DFT results

Compound, Symmetry, Case, Functional, Remark, Magnetic moment [μB per atom]
Ru2CoNi3, P3m1, -, hybrid DFT (HSE06), "doubtful: the cells may be in different spin or electronic states, so their differences needn't come from the stated change", 0.81
CoSrSeO6, "P312, #149", -, DFT (r2SCAN), -, 0.11
MoCr5ZrP4, "Amm2, #38", -, DFT (r2SCAN), doubtful: it relaxed to a cell whose proportions differ from the given one's by over 8%, 0.91
CrP4, "C2/c, #15", "(001) face, 7.9-Å-thick slab", DFT (r2SCAN), doubtful, 0.26
Pt2Fe, "P-62m, #189", -, DFT (r2SCAN), -, 1.33
SnFeMnTa, "F-43m, #216", "(110) face, 8.6-Å-thick slab", DFT (PBEsol), -, 0.49
FeHfGe, "I4/mmm, #139", -, optB86b-vdW, -, 0.65
ZnVO3, P-1, "(001) surface, 19.9 Å film", DFT (PBEsol), -, 0.20
Pt4Co5, -, "(110)-oriented film, approx. thickness: 11 Å, orientation: {100} (parent cubic basis), substitution: Ni for outermost Co", DFT (r2SCAN), -, 1.13
VTi2WO8, "Cmmm, #65", -, DFT (r2SCAN), not the ground state, 0.25
Fe4RuZr5, "P4/mmm, #123", "(101) face, 6.2-Å-thick slab", DFT (PBEsol), -, 0.50
InNiO3, R3c, "(11-20) surface, 7.8 Å film", HISS, -, 0.20
Ca2CoTeO6, P21/c, "(010) surface, 8.4 Å film", DFT (PBEsol), -, 0.37
GaZnPdIr2FeTi2, "I2_12_12_1, #24", -, vdW-DF-cx, -, 0.04
MnCoPtAl, F-43m, "(110) surface, 8.4 Å film", DFT (PBEsol), -, 1.16
Cu2PtCo, "I-4m2, #119", "(100) face, 5.5-Å-thick slab", DFT (PBEsol), -, 0.54
CoIr2W, "Ama2, #40", -, AM05, -, 0.01
Ni4Co, "R-3m, #166", "(10-11) face, 6.3-Å-thick slab", DFT (r2SCAN), -, 0.99
Mg2LaPrPt2In6, Pmm2, -, DFT (r2SCAN), -, 0.21
Pt2MnSe6, "C2/m, #12", "free-standing 2D crystal, thickness of 2 layers", r2SCAN+rVV10, -, 0.33
UO2Br, "Cmcm, #63", "free-standing 2D crystal, 1L", LDA+U+SOC, "doubtful: differences from other cells or methods may come from unequal k-meshes, smearings or other settings", 0.11
Cd9Al3Mn2, "C2, #5", -, DFT (r2SCAN), -, 0.51
Ba2PtNi, R3m, "(11-20) surface, 4.3 Å film", optPBE-vdW, -, 0.00
NiRb3O2, -, "(100)-oriented film, around 9 Å in thickness", optB88-vdW, -, 0.18
CuSr2P2O8, "C2/m, #12", "(001) face, 18.8-Å-thick slab", optB88-vdW, not the ground state, 0.08
Pt3Co, -, "(111)-oriented film, ~11 Å thick, outermost Co replaced by Zn", hybrid DFT (HSE06), -, 0.55
Ga5Fe2Ba, "C2/m, #12", -, MGGAC, -, 0.53
Fe2Si, "P-62m, #189", -, DFT (PBEsol), -, 1.29
IrMn2Si, "F-43m, #216", "(110) face, 8.1-Å-thick slab", DFT-LDA, doubtful, 0.95
Er2Mg, "I4/mmm, #139", "(001) face, 6.6-Å-thick slab", PBEsol+U, -, 2.07
Ti3IrCo2, P4/mmm, -, DFT (r2SCAN), -, 0.43
InCu2Zr, -, "(110)-oriented film, ~9 Å thick, outermost Cu replaced by Co", DFT (r2SCAN), doubtful, 0.27